We ran GGA-PBE on MgMn5S3Se3 in P3m1, trigonal (lattice parameters set to MgCd5S3Se3 values) and found that its largest single-site spin moment (m_max) is 4.343 Bohr magnetons.

When Cs2AgYCl6 in Fm-3m, cubic (-1% biaxial strain parallel to (001)) is calculated with GGA-PBEsol, the one-third of the trace of the high-frequency dielectric tensor is 3.339, the n_avg (long-wavelength limit, mean over directions) is 1.827 and the linear birefringence (e-ray index minus o-ray index) is -0.011.

We ran LDA on Si2CGe in P3m1, trigonal and found that its density of states within about 0.2 eV of the Fermi energy is 0.242 states/eV per atom.

We ran PET-OMAD-S (machine-learned potential) on Cd2SSe in P4/mmm and found that its V/N is 21.1 Å3/atom.